Calculated properties

According to HSE12, Ag2In2Zr2Te3Se3 (Pm) (remark: doubtful: it includes the strain energy of another functional's geometry) has an E_mix (ref. AgInZrTe3 and AgInZrSe3, both P21/m) of 28.34 meV atom⁻¹.
At the HSE06 level, monoclinic Ag2In2Zr2TeSe5 (Pm, #6) (remark: doubtful: it includes the strain energy of another functional's geometry) shows an E_mix (ref. AgInZrTe3 and AgInZrSe3, both P21/m) of 20.85 meV atom⁻¹.